## clean W(110) surface, reaction Mo(MeCp)(CO)2(NO) → O* + C8H7MoNO2* (Mo(MeCp)(CO)2(NO) = dicarbonyl(methylcyclopentadienyl)(nitrosyl)molybdenum) at a full inhibitor layer of acetylacetone (enol) (bound by Hacac → C5H7O2* + ½ H2; 2.7 per nm²), lateral cell area: 1.48 nm²
r²SCAN+rVV10 results
remark: not checked against measurements; the top may be a constrained point on the way into the layer
transition-state energy (relative to the separated reactants): 0.23 eV

## Se-doped InP (F-43m, 6.1×10²⁰ cm⁻³, 3.12% of P sites substituted), periodic dopant array, charge state q = 0, cell fixed to the undoped r2SCAN+rVV10 lattice, no SOC
HSE06 on r²SCAN geometries results
remark: not checked against measurements
number of free electrons per dopant: 1
calculated band gap of the undoped host: 1.393 eV

## an isolated pair of neutral Ti and Sb atoms, lowest electronic state found, spin-unrestricted
scalar-relativistic CCSD(T) results
remark: less sure, as one determinant describes the pair poorly; unlike r2SCAN's
net number of unpaired spins (1.5 Å apart): 1
net number of unpaired spins (1.8 Å apart): 1

## gas-phase dissociative electron attachment e⁻ + Te(vinyl)Cl → Te(vinyl) + Cl⁻
CCSD(T)//ωB97X-D3(BJ) results
remark: not checked against measurements
thermochemical threshold energy at 0 K: -0.95 eV

## vacuum-separated ZrO$_{2}$ (100) slab containing 8 cation planes and constructed from the tetragonal structure (space group P42/nmc), planes indexed using lattice constants 3.6, 3.6, 5.2 Å, after adsorption of 5 H$_{2}$O on each face of the 37 Å² cell
r²SCAN+rVV10 results
remark: this method missed its lab check; rough, as the bare film leaves this phase
energy change from the bare film (per H2O taken up, negative if favorable): -1.108 eV

## SrZnSb$_{2}$ (strontium zinc antimonide) (space group Pnma, No. 62), r²SCAN geometry, b < c < a setting
HSE06 + Boltzmann transport with a constant mean free path results
remark: the same calculation in r2SCAN missed its lab check; without dispersion, so weakly bound layers or chains may lie too far apart; its Fermi surface is small, so slight doping could change this greatly
ordinary weak-field Hall coefficient at 295 K (negative if electron-like) (field along a): 844 ×10⁻¹⁰ m³/C
ordinary weak-field Hall coefficient at 295 K (negative if electron-like) (field along b): -12.2 ×10⁻¹⁰ m³/C
ordinary weak-field Hall coefficient at 295 K (negative if electron-like) (field along c): 45.5 ×10⁻¹⁰ m³/C
ordinary weak-field Hall coefficient at 295 K (negative if electron-like) (averaged over directions): 292 ×10⁻¹⁰ m³/C

## F-43m 3C-SiC with Sb impurities filling 3.12% of the C sites (N_Sb = 1.5×10²¹ cm⁻³), without spin-orbit coupling, periodic arrangement of neutral dopant atoms, undoped bulk r2SCAN cell dimensions
TASK on r²SCAN geometries results
remark: not checked against measurements; the Fermi level is uncertain
Fermi level above the conduction band edge: 0.512 eV

## the gas-phase dissociative electron attachment e⁻ + WCl5(OiPr) → WCl5⁻ + OiPr
ωB97M-V//ωB97X-D3(BJ) results
remark: not checked against measurements; far from the other functionals
thermochemical threshold energy at 0 K: -0.84 eV

## wurtzite GaN with 8.33% La on the cation sublattice, (0001) film, biaxial strain ε = -2%, one quasi-random cation arrangement in a Ga$_{44}$La$_{4}$N$_{48}$ cell
GGA-PBEsol results
remark: not checked against measurements
lattice constant a: 3.188 Å
lattice constant c: 5.322 Å

## β-Si3N4(0001) with 6.0 NH2 and 6.0 NH per nm², band of the Si-N stretch of NH2 bonded to Si (mixed with the motion of the slab's own bonds; 2 modes per cell) at the reacting site before the step N-H* + HfCp(NMe2)3 → N-Hf(C5H5)(NMe2)2* + HNMe2, 1.5 nm² cell
rev-vdW-DF2 results
remark: not checked against measurements
infrared intensity (per cell, field normal to the surface): 41 km/mol

## gas-phase dissociation Ru(PhEt)⁻ → Ru⁻ + PhEt, PhEt: ethylbenzene
ωB97M-V//ωB97X-D3(BJ) results
remark: not checked against measurements; an atom's spin-orbit lowering may be too small
dissociation energy at 0 K: 1.27 eV

## S-substitutional Bi in freestanding ML 1T-HfS$_{2}$
rev-vdW-DF2 results
remark: such values missed their lab check
transition level above valence band (0/-1): 1.11 eV
transition level below conduction band (0/-1): 0.11 eV
transition level relative to the vacuum level (0/-1): -5.41 eV

## the gas-phase ion-pair formation e⁻ + ScCl3(AsH3) → ScCl3⁻ + AsH3⁺ + e⁻
CCSD(T)//ωB97X-D3(BJ) results
remark: not checked against measurements
thermochemical threshold energy at 0 K: 8.78 eV

## Cl impurity at the Σ9 (114)[1-10] symmetric tilt grain boundary in face-centered cubic Rh, Γ = 1/1.23 atoms/nm²
GGA-PBEsol results
remark: only its sign in r2SCAN was checked against measurements; the fracture surfaces are metastable
Rice-Wang change in the work of separation per solute atom (negative if embrittling) (solute left where the cleavage finds it): -2.88 eV

## diamond cubic Si (space group Fd-3m), interstitial H next to interstitial O, in its lowest form at each charge
r²SCAN results
lowest principal value of the elastic dipole (positive if it expands the crystal) (charge -1, Fermi level at the valence band top): 4.0 eV
middle principal value of the elastic dipole (positive if it expands the crystal) (charge -1, Fermi level at the valence band top): 4.0 eV
highest principal value of the elastic dipole (positive if it expands the crystal) (charge -1, Fermi level at the valence band top): 13.3 eV

## N at the bcc Mo Σ13 (510)[001] symmetric tilt boundary, Γ = 1/0.76 atoms/nm²
GGA-PBEsol results
remark: the same calculation in r2SCAN missed its lab check
segregation energy from an interstitial site in bulk Mo (negative if bound) (most stable site): -1.93 eV

## the gas-phase ion-pair formation e⁻ + SiMe(SH) → SiMe⁺ + SH⁻ + e⁻
B2GP-PLYP-D3(BJ)//ωB97X-D3(BJ) results
remark: not checked against measurements
thermochemical threshold energy at 0 K: 8.52 eV

## pair of neutral N and I atoms in vacuum, state: lowest found, energy reference: free atoms
scalar-relativistic PBE0 results
remark: not checked against measurements
interaction energy (1.8 Å apart): -1.865 eV
interaction energy (2 Å apart): -2.136 eV

## antipolar orthorhombic Pbca HfO$_{2}$ with cation fractions of 3.12% scandium and 3.12% tantalum, unstressed, disorder represented by a single Hf$_{30}$ScTaO$_{64}$ quasirandom cell
HSE06 on r²SCAN+rVV10 geometries results
remark: not checked against measurements
calculated band gap (counting any defect levels): 5.42 eV

## gaseous WMe4, name: tetramethyltungsten
B2GP-PLYP-D3(BJ)//ωB97X-D3(BJ) results
remark: the singlet is spin-contaminated, so the true gap is probably about twice this
electronic energy of the singlet relative to the triplet: 0.38 eV

## pair of neutral N and Se atoms in vacuum, lowest-energy electronic solution found, classical scattering integral over the repulsive part of the pair potential, energy as E$_{CM}$
scalar-relativistic CCSD(T) results
remark: not checked against measurements
momentum-transfer cross section (at 100 eV): 2.46 Å²

## porous OSG (SiCOH) network of composition Si$_{27}$C$_{18}$O$_{45}$H$_{54}$ with three Si atoms for every two methyl groups, reaction Si-O + H2 → Si-H + H-O of one molecule with one Si-O bond, lowest identified by screening such bonds
r²SCAN on r²SCAN+rVV10 geometries results
remark: barely checked against measurements; the glass is a bond-switching model; probably about 0.2 eV too low, to judge by coupled cluster on molecules
transition-state energy (relative to the free gas and the empty glass): 2.57 eV

## antipolar orthorhombic (Pbca) ZrO2 with Ti on 6.25% of the cation sites, clamped to the polar phase's (111) plane at -1% biaxial strain, in its own lowest orientation, one quasi-random Zr30Ti2O64 cell
HSE06 on r²SCAN+rVV10 geometries results
remark: not checked against measurements
energy relative to the polar Pca21 film: -8.0 meV per formula unit

## hydroxylated (-111) surface of monoclinic HfO$_{2}$ with 2.3 terminal and 2.3 bridging OH groups per nm², S atom (bonded to H and C, and to Hf of the surface; donating an H bond to O) of intact adsorbed PhSH, surface concentration Γ = 0.76 nm⁻²
r²SCAN+rVV10 results
bond length S-H: 1.39 Å
bond length S-C: 1.77 Å
bond length S-Hf (to the surface): 2.89 Å
hydrogen-bond length from H to its acceptor (donated to O): 1.74 Å
height above the adsorbate-free surface's top heavy atom: 1.0 Å

## dissociation of adsorbed SiBrI$_{3}$ into SiI$_{3}$* and Br* on Si-terminated t-MoSi$_{2}$(112) (tetragonal)
rev-vdW-DF2 results
remark: not checked against measurements
reaction energy (each species adsorbed separately): -1.57 eV

## pair of neutral Ca and Pd atoms in vacuum, state: lowest found, energy reference: free atoms
scalar-relativistic MP2 results
remark: not checked against measurements
interaction energy (0.7 Å apart): 538.2 eV
interaction energy (0.8 Å apart): 311.3 eV
interaction energy (0.9 Å apart): 185.9 eV
interaction energy (1 Å apart): 114.5 eV
interaction energy (1.1 Å apart): 71.62 eV
interaction energy (1.2 Å apart): 44.64 eV

## In-Zn-O in the amorphous phase (In:Zn at. ratio 1:1), Zn atom (bonded to 5 O at 1.91 to 2.45 Å), undefected host, quenched structure no. 2
r²SCAN with semicore states results
remark: such values missed their lab check; a learned potential made the glass
quadrupole coupling C_Q of ⁶⁷Zn: 21.8 MHz

## Mo(NH)F$_{3}$(a) + H(a) → Mo(NH)F$_{2}$(a) + HF(a) step on a β-Mo$_{2}$N(001) slab with both Mo and N in the terminating layer
RPBE//rev-vdW-DF2 results
remark: this method puts whole depositions too far uphill
reaction energy (each species adsorbed separately): 1.53 eV

## surface-bound AlH(CH$_{3}$)Cl on aluminum-terminated θ-CuAl$_{2}$(001)
RPBE//rev-vdW-DF2 results
remark: the same calculation in rev-vdW-DF2 missed its lab check
adsorption energy (negative if bound): -1.18 eV
formation energy (against Al(s), CH4(g), HCl(g) and H2(g)): -1.17 eV

## TiO$_{2}$ in the rutile structure with Al on 2 of the Ti sites and 1 O site left vacant in 16 formula units, most energetically favorable configuration examined, (101) film with -1% biaxial misfit strain, symmetry P1, ideal rutile parent-cell axes
r²SCAN+rVV10 results
remark: not checked against measurements; the rutile cell can't hold a distortion that may lower it; for one orientation of the dopants; the cell is polar, so this may be a frozen ferroelectric's response; undoped rutile TiO2 comes out much too soft; includes local shifts around the defects
ionic polarization from formal charges: 7.6 μC/cm²

## In-Zn-O in the amorphous phase (In:Zn at. ratio 1:3), O atom (bonded to 1 In and 3 Zn at 1.95 to 2.09 Å), undefected host, quenched structure no. 2
LAK on r²SCAN geometries results
remark: such values missed their lab check; a learned potential made the glass
quadrupole coupling C_Q of ¹⁷O: -1.58 MHz

## In-Ga-O in the amorphous phase (In:Ga at. ratio 2:1), O atom (bonded to 4 In; 3.39 Å from the defect) at an O vacancy (charge 0; the missing O was bonded to 2 In and 1 Ga; nearest metals In at 1.7 Å, In at 1.7 Å, Ga at 2.6 Å, Ga at 3.1 Å and Ga at 3.3 Å)
HSE06 on r²SCAN geometries results
remark: such values missed their lab check; a learned potential made the glass; it may ionize in a larger cell
quadrupole coupling C_Q of ¹⁷O: 2.22 MHz